DFT results

We ran DFT-r2SCAN on an ordered substitutional alloy with Si occupying 1/16 of the Ru sites in Ru in P6$_3$/mmc (neutral Ru15Si cell of symmetry P-6m2, in tension along [0001], other stresses relaxed) (remark: run without spin, though a magnetic state lies lower at the highest stress) and found that its distance between the Ru-Si neighbours that the load stretches most (at 10% tensile strain) is 2.876 Å, its distance between the Ru-Si neighbours that the load stretches most (at 11.2% tensile strain) is 2.917 Å, its distance between the Ru-Si neighbours that the load stretches most (at 12.5% tensile strain) is 2.970 Å and its distance between the Ru-Si neighbours that the load stretches most (at 15% tensile strain) is 3.058 Å.